optB88-vdW gives a 2D sheet of 24H-cadmium iodide (3 layers) a hole mass (harmonic mean over directions) of 0.643 m_e. PET-OMat-S (machine-learned potential) gives cubic Be$_{4}$Se$_{3}$S (P$\bar{4}$3m) a volume of 16.6 Å³/atom. r2SCAN meta-GGA gives orthorhombic Si$_{2}$CGe (110) (Pmn2$_{1}$) (9.2 Å film) (remark: doubtful: it includes the strain energy of another functional's geometry) a surface energy of 1.59 J/m2. AM05 predicts that orthorhombic AuCuIn$_{8}$ (010) (C222) (6.1 Å film) (remark: doubtful) has a density of states within about 0.2 eV of the Fermi level of 0.487 states/eV per atom.